## OH-terminated amorphous SiO2 (4.1 OH nm⁻²), reaction O-[C3H9Si]* + Mn(iPr-amd)2 → O-Mn(iPr-amd)* + [C3H9Si]iPr-amd (Mn(iPr-amd)2 = bis(N,N'-diisopropylacetamidinato)manganese) at a full inhibitor layer of (dimethylamino)trimethylsilane (bound by SiMe3(NMe2) + H* → SiC3H9* + C2H7N; 2.8 per nm²), less one molecule per cell,, A = 1.45 nm² per cell
HSE06-D3(BJ)//r2SCAN+rVV10 results
remark: not checked against measurements; a higher saddle may lie on the way; an unconfirmed saddle; one patch of a glass that a learned potential made; the slab has a lower form
ETS − E(separated reactants): 2.20 eV

## clean c-TaN(100), distorted, reaction C4H12NSi* → CH3* + C3H9NSi* at a full inhibitor layer of bis(dimethylamino)dimethylsilane (bound by SiMe2(NMe2)2 → SiC4H12N* + C2H6N*; 1.3 per nm²), A = 1.54 nm² per cell
transition-state theory on rev-vdW-DF2//r2SCAN+rVV10 results
remark: r2SCAN+rVV10 missed its lab check on layers' densities and losses; a structure isn't fully relaxed; faster ways of decomposing weren't searched; its electronic state is in doubt; the ideal slab's distortion is peculiar to this cell; the product can fall back, so it assumes a further step that takes 1 s; the products may lie far above their lowest places; with estimated vibrations
log10 of the net rate per site in s⁻¹ at 150 °C, for this reaction in the absence of competing ones: -5.4
log10 of the net rate per site in s⁻¹ at 250 °C, for this reaction in the absence of competing ones: -4.4
log10 of the net rate per site in s⁻¹ at 350 °C, for this reaction in the absence of competing ones: -3.8
log10 of the net rate per site in s⁻¹ at 450 °C, for this reaction in the absence of competing ones: -3.4

## Si(100)-(2×1), with one OH and one H on each dimer, and every OH on the same side of the row, reaction Si-H* + Ru(tmm)(CO)3 → Si-Ru(CO)3(tmm·H)* (Ru(tmm)(CO)3 = tricarbonyl(trimethylenemethane)ruthenium) at a full inhibitor layer of (dimethylamino)trimethylsilane (bound by SiMe3(NMe2) + H* → SiC3H9* + C2H7N; 3.4 per nm²), less one molecule per cell,, 1.18 nm² cell, gas at 10 Pa
transition-state theory on optB88-vdW//r2SCAN+rVV10 results
remark: not checked against measurements; its electronic state is in doubt; with estimated vibrations
log10 k_fwd (k_fwd in s⁻¹, adsorbed reactant) at 250 °C: -15.2

## clean (111) surface of copper, H2O adsorbed on a full inhibitor layer of butanoic acid (bound by nPrCOOH → C4H7O2* + ½ H2; 6.1 per nm²), A = 1.48 nm² per cell
r2SCAN+rVV10 results
remark: includes a rearrangement of the surface
adsorption-induced change in cell dipole moment, positive with the positive end outward: 0.12 e Å
adsorption-induced work function change: -0.14 eV
ΔE_ZPE of adsorption: 0.14 eV
adsorption entropy from harmonic vibrational frequencies at 250 °C and 1 bar: -164 J/(mol K)

## clean (0001) surface of ruthenium, reaction [C3H4F3S]* + Hf(NMe2)4 → NMe2* + [C3H4F3S]Hf(NMe2)3 (Hf(NMe2)4 = tetrakis(dimethylamido)hafnium) at a full inhibitor layer of CF3C2H4SH (bound by CF3C2H4SH → C3H4SF3* + ½ H2; 5.7 per nm²), less one molecule per cell,, A = 1.57 nm², P = 10 Pa
transition-state theory on optB88-vdW//r2SCAN+rVV10 results
remark: not checked against measurements; a surface atom is drawn up, over an unknown barrier; from a constrained structure, not a true saddle; the final products' energy is unknown; the reference layer relaxed to a lower form; with estimated vibrations
log10 of the net rate per site in s⁻¹ at 150 °C, for this reaction in the absence of competing ones: -59.1
log10 of the net rate per site in s⁻¹ at 250 °C, for this reaction in the absence of competing ones: -49.1
log10 of the net rate per site in s⁻¹ at 350 °C, for this reaction in the absence of competing ones: -42.2

## amorphous Al2O3 with 7.2 OH per nm², MoCl5 adsorbed on a full inhibitor layer of trimethoxy(phenyl)silane (bound by SiPh(OMe)3 + H* → SiC8H11O2* + CH4O; 1.8 per nm²), less one molecule per cell,, 1.11 nm² cell, gas at 10 Pa
transition-state theory on r2SCAN+rVV10 results
remark: not checked against measurements; one patch of a glass that a learned potential made; the slab has a lower form; with estimated vibrations
base-10 logarithm of the equilibrium fractional coverage of the intact adsorbate at 400 °C, without reactions: -1.7

## clean (110) surface of tungsten, reaction Ta(NtBu)(NMe2)3 → Ta(NtBu)(NMe2)2* + NMe2* (Ta(NtBu)(NMe2)3 = (tert-butylimido)tris(dimethylamido)tantalum) at a full inhibitor layer of butanethiol (bound by BuSH → C4H9S* + ½ H2; 6.1 per nm²), less one molecule per cell,, A = 1.48 nm² per cell
rev-vdW-DF2//r2SCAN+rVV10 results
remark: not checked against measurements; from a constrained structure, not a true saddle; the reference layer relaxed to a lower form
ETS − E(separated reactants): 5.72 eV
ΔE‡ (from the adsorbed state): 6.35 eV
ΔETS, inhibited minus uninhibited surface, each at its best site: 9.44 eV

## pristine (100) surface of TiN, ZrCl4 adsorbed on a full inhibitor layer of aniline (bound by aniline → C6H6N* + ½ H2; 4.5 per nm²), less one molecule per cell,, A = 1.78 nm² per cell
r2SCAN+rVV10 results
remark: its electronic state is in doubt
closest Zr···C contact, Zr of the molecule to C of an inhibitor: 2.57 Å
closest Cl···Ti contact, Cl of the molecule to Ti of the surface: 2.60 Å
height of the precursor's Zr relative to the undisturbed layer's topmost non-H atom: -1.3 Å
Q_Bader(adsorbate): -0.33 e

## (0001) face of beta-Si3N4 carrying 6.0 silicon-hydrogen bonds and 6.0 NH groups per square nanometre, reaction N-H* + HfCp(NMe2)3 → N-Hf(C5H5)(NMe2)2* + HNMe2 (HfCp(NMe2)3 = (cyclopentadienyl)tris(dimethylamido)hafnium), A = 1.50 nm², P = 10 Pa
transition-state theory on rev-vdW-DF2//r2SCAN+rVV10 results
remark: this method missed its lab check on sticking probabilities
log10 of the net rate per site in s⁻¹ at 150 °C, for this reaction in the absence of competing ones: -18.6
log10 of the net rate per site in s⁻¹ at 250 °C, for this reaction in the absence of competing ones: -16.1
log10 of the net rate per site in s⁻¹ at 350 °C, for this reaction in the absence of competing ones: -14.4
log10 of the net rate per site in s⁻¹ at 450 °C, for this reaction in the absence of competing ones: -13.2

## OH-terminated amorphous HfO2 (6.7 OH nm⁻²), reaction [C6H6N]* + Hf(NO3)4 → NO3* + [C6H6N]Hf(NO3)3 at a full inhibitor layer of aniline (bound by aniline + OH* → C6H6N* + H2O; 4.2 per nm²), less one molecule per cell,, A = 1.19 nm², P = 10 Pa
transition-state theory on optB88-vdW//r2SCAN+rVV10 results
remark: not checked against measurements; from a constrained structure, not a true saddle; in the adsorbed product the ligand only bridges to the surface; one patch of a glass that a learned potential made; with estimated vibrations
log10 of the net rate per site in s⁻¹ at 150 °C, for this reaction in the absence of competing ones: -3.5
log10 of the net rate per site in s⁻¹ at 250 °C, for this reaction in the absence of competing ones: -3.6
log10 of the net rate per site in s⁻¹ at 350 °C, for this reaction in the absence of competing ones: -3.6

## clean (111) surface of platinum, reaction Ru(tmm)(CO)3 → C7H5O3Ru* + H* (by C-H scission; Ru(tmm)(CO)3 = tricarbonyl(trimethylenemethane)ruthenium) at a full inhibitor layer of butylphosphonic acid (bound by BuPO3H2 → PC4H10O3* + ½ H2; 4.8 per nm²), less one molecule per cell,, A = 1.67 nm² per cell
optB88-vdW//r2SCAN+rVV10 results
remark: not checked against measurements; an unconfirmed saddle; the reference layer relaxed to a lower form
ETS − E(separated reactants): 1.12 eV
ΔE‡ (from the adsorbed state): 2.03 eV
ΔETS, inhibited minus uninhibited surface, each at its best site: 3.33 eV

## disordered RuO2 layer on Ru(0001), with 3.8 OH per nm² (a model of ruthenium's native oxide), reaction O-H* + Ru(tmm)(CO)3 → O-Ru(CO)3(tmm·H)* (Ru(tmm)(CO)3 = tricarbonyl(trimethylenemethane)ruthenium) at a full inhibitor layer of 3-hexyne (bound by hexyne → C6H10*; 0.6 per nm²), 1.57 nm² cell
r2SCAN+rVV10 results
remark: not checked against measurements; one patch of a glass that a learned potential made
reaction energy from the separated reactants to the adsorbed products: -1.55 eV

## clean (110) surface of molybdenum, MoO2Cl2 adsorbed on a full inhibitor layer of butanoic acid (bound by nPrCOOH → C4H7O* + O* + ½ H2; 3.9 per nm²), less one molecule per cell,, A = 1.54 nm² per cell
r2SCAN+rVV10 results
nearest molecule-to-surface Mo-Mo distance: 2.68 Å

## amorphous WO3 with a surface OH density of 4.1 per nm², a proxy for native tungsten oxide, with the product of O-H* + MoO2Br2 → O-MoO2Br* + HBr in place, H2 adsorbed, A = 1.46 nm² per cell
r2SCAN+rVV10 results
remark: one patch of a glass that a learned potential made
closest H···O contact, H of the molecule to O of the surface: 2.72 Å
Q_Bader(adsorbate): 0.01 e

## Ge(100)-2×1:H, with a single H on every dimer atom, reaction MoCl5 → MoCl4* + Cl*, A = 1.28 nm², P = 10 Pa
transition-state theory on rev-vdW-DF2//r2SCAN+rVV10 results
remark: this method missed its lab check on sticking probabilities; a lower path may exist; an electron probably moves on adsorption; with estimated vibrations
log10 k_fwd (k_fwd in s⁻¹, adsorbed reactant) at 250 °C: 2.9